Computed values

Calculations on the (010) surface of Nb2AsP (Imm2) (8.5 Å film) with DFT (PBE) (remark: doubtful: it includes the strain energy of another functional's geometry) yield a surface formation energy of 2.46 J/m².

Calculations on a (11-20)-oriented rhombohedral InGaZnO4 surface (R3m) (4.9 Å film) with DFT (PBE) yield an E_vac − E_CBM of 4.35 eV.

With LAK, we obtain for a (100)-oriented monoclinic ordered Ge0.5Si0.5O2 surface (C2) (4.2 Å film) an E_vac − E_CBM of 3.62 eV.

With SCAN, we obtain for Cu substituting for Zn in ZnMn2Se4 (I41/amd) (1 in 4) a DOS within ~0.4 eV of EF of 0.344 states/eV per atom, a spin polarization around the Fermi energy of 97.89 %, a total spin moment per cell of 31 Bohr magnetons and a largest on-site spin moment of 3.994 Bohr magnetons.